Formula  Space group  System  Functional  Result
Ti<sub>2</sub>NbCN<sub>2</sub>  Amm2  -0.5% biaxial strain parallel to (100)  DFT (r2SCAN)  lattice constant a 4.341 Å; lattice constant b 4.308 Å; lattice constant c 12.92 Å; density 6.288 g/cm³; mean distance to the nearest neighbour 2.125 Å; shortest distance from C to its first shell of neighbours 2.117 Å
CoNi<sub>3</sub>Al<sub>4</sub>  Im-3m  -  DFT (PBEsol)  lattice constant a 5.710 Å; density 6.118 g/cm³; mean distance to the nearest neighbour 2.472 Å; shortest distance from Ni to its first shell of neighbours 2.472 Å; longest distance from Ni to its first shell of neighbours 2.472 Å